{"compound": "Ba15SrSn8O32", "space_group": "Cm", "method": "r2SCANh", "computed Eg (with SOC) [eV]": 4.38, "density ρ [g cm⁻³]": 6.60, "energy relative to competing phases [meV per atom]": 3}
{"compound": "Bi1 O28 Ta7 Zn8", "space_group": "Cm", "method": "r2SCANh", "computed Eg (with SOC) [eV]": 2.87, "density ρ [g cm⁻³]": 6.86, "energy relative to competing phases [meV per atom]": 128}